DFT results

We ran LDA on ordered Si₀.₅Ge₀.₅ [Pmm2, No. 25] (+3% biaxial strain in the (001) plane, other dimensions held) and found that its energy relative to the unstrained structure is 21.82 meV atom⁻¹ and its average in-plane stress (tensile positive) is 5.239 GPa.
When CdZnAsI [R3m, No. 160] (-3% biaxial strain in the (0001) plane, other dimensions held) is calculated with PET-OMAD-S (machine-learned potential), the energy relative to the unstrained structure is 19.84 meV atom⁻¹ and the average in-plane stress (tensile positive) is -3.793 GPa.